Calculations on N diffusion along the Σ9 (114)[1-10] symmetric tilt grain boundary in fcc Rh with RPBE (remark: the same calculation in r2SCAN missed its lab check) yield an activation energy including any defect formation (along [1-10]) of 0.97 eV, an activation energy including any defect formation (along [22-1]) of 1.78 eV, an activation energy in the easiest direction minus the bulk's of -0.17 eV and an activation energy in the easiest direction minus the bulk's, plus the segregation energy of -1.25 eV.